Within PBEsol, Rh4 Ti3 V1 [I4/mmm, tetragonal] is found to have a DOS near EF (about ±0.4 eV) of 1.135 states/eV per atom, a spin polarisation of the electronic states near the Fermi level of 10.14 % and a largest atomic spin magnetic moment of 1.055 Bohr magnetons.

A neutral Zn-on-Pd antisite (next to 4 Pd, 4 Ti and 6 Zn) in TiPd2Zn3 [P4mm] (24-atom cell) was studied in r²SCAN, where its DOS near EF (about ±0.4 eV) equals 0.460 states/eV per atom, its spin polarisation of the electronic states near the Fermi level equals 8.83 %, its net spin magnetic moment per cell equals 3.072 Bohr magnetons and its largest atomic spin magnetic moment equals 0.620 Bohr magnetons.

Within HSE12s, Pd3Te8 [R-3] is found to have a DOS near EF (about ±0.4 eV) of 0.438 states/eV per atom.

Within HSE12, a neutral Pd vacancy (10-fold site) in Pd7ZnAs2Te2 [I4/mmm] (24-atom cell) is found to have a DOS near EF (about ±0.4 eV) of 0.308 states/eV per atom.

As1 Pd14 Zn1 [Amm2, orthorhombic] was studied in optB86b-vdW, where its DOS near EF (about ±0.4 eV) equals 1.139 states/eV per atom.

Within HSE03, a substitutional Sc impurity at the Nb site (Sc_{Nb}) (4-fold site) in Nb5 Si3 [Fmmm, orthorhombic] (1 in 20) is found to have a DOS near EF (about ±0.4 eV) of 0.293 states/eV per atom.

Within r2SCAN+SOC, a substitutional Ge impurity at the Al site (Ge_{Al}) in L21 TiCu2Al (1 in 8) is found to have a DOS near EF (about ±0.4 eV) of 0.438 states/eV per atom.

Within PBEsol, Ag1 Au1 Pd2 Pt7 [Cm, monoclinic] is found to have a DOS near EF (about ±0.4 eV) of 1.299 states/eV per atom and a ΔE_mix vs. C2/m Pd2Au8Ag and C2/m Pd2Pt8Ag of 25.33 meV per atom.

A neutral Pt-site vacancy (V_{Pt}) (4-fold site) in Ca2 Pt3 Rh1 Sn4 [P-4m2, tetragonal] (30-atom cell) was studied in r2SCAN+D3(BJ)+SOC, where its DOS near EF (about ±0.4 eV) equals 0.440 states/eV per atom.

Within BEEF-vdW, Hf substituting for Zr (site 1 of 2) in ZrCuGa [P-6m2] (1 in 12) is found to have a DOS near EF (about ±0.4 eV) of 0.624 states/eV per atom.

Neutral antisite Sc on the Ge sublattice (Sc_{Ge}) in Ge1 Sc1 Zn2 [P4/mmm, tetragonal] (32-atom cell) was studied in r²SCAN, where its DOS near EF (about ±0.4 eV) equals 0.396 states/eV per atom.

Within HSE06, Co3 Mo1 Si5 [I-4m2, tetragonal] is found to have a DOS near EF (about ±0.4 eV) of 0.216 states/eV per atom.

LuAg5 [C2/m] was studied in AM05, where its DOS near EF (about ±0.4 eV) equals 0.405 states/eV per atom.

Within HISS, Al4 Au1 Ba2 Ga3 [P-4m2, tetragonal] is found to have a DOS near EF (about ±0.4 eV) of 0.285 states/eV per atom.

Ni2 Pb4 Zn1 [C2/m, monoclinic] was studied in r²SCAN, where its DOS near EF (about ±0.4 eV) equals 0.461 states/eV per atom.

Within TM, Al2 Cu1 Rh3 [P4/mmm, tetragonal] is found to have a DOS near EF (about ±0.4 eV) of 0.583 states/eV per atom.

A substitutional Ta impurity at the Ti site (Ta_{Ti}) (site 2 of 3) in Mg1 Ni6 Ti5 [C2/m, monoclinic] (1 in 10) was studied in BEEF-vdW, where its DOS near EF (about ±0.4 eV) equals 1.077 states/eV per atom.

Ir6 Mo1 Rh1 [P-6m2, hexagonal] was studied in r2SCAN+D3(BJ)-ATM, where its DOS near EF (about ±0.4 eV) equals 0.951 states/eV per atom.

A neutral interstitial C atom (C_{i}) in La1 Mg1 Sn1 [P6_3/mmc, hexagonal] (36-atom cell) was studied in HSE06, where its DOS near EF (about ±0.4 eV) equals 0.391 states/eV per atom.

Al2 Mn1 [Fddd, orthorhombic] was studied in r²SCAN, where its DOS near EF (about ±0.4 eV) equals 0.600 states/eV per atom, its spin polarisation of the electronic states near the Fermi level equals -44.31 % and its largest atomic spin magnetic moment equals 2.746 Bohr magnetons.

A substitutional In impurity at the Mg site (In_{Mg}) in Al3 Ba1 Mg1 [I-4m2, tetragonal] (1 in 9) was studied in PBEsol, where its DOS near EF (about ±0.4 eV) equals 0.347 states/eV per atom.

A substitutional Se impurity at the Sb site (Se_{Sb}) in Al3 Ga1 N2 Sb2 [Cmm2, orthorhombic] (1 in 8) was studied in r²SCAN, where its DOS near EF (about ±0.4 eV) equals 0.203 states/eV per atom.

A neutral Zr vacancy in ZrV4Ru5 [P4/mmm] (40-atom cell) was studied in r2SCAN+rVV10, where its DOS near EF (about ±0.4 eV) equals 1.131 states/eV per atom.

Co1 Ge4 La4 N4 Pd3 [I-42m, tetragonal] was studied in PBEsol, where its DOS near EF (about ±0.4 eV) equals 0.381 states/eV per atom and its ΔE_mix vs. P4/nmm LaPdGeN and P4/nmm LaCoGeN equals 0.596 meV per atom.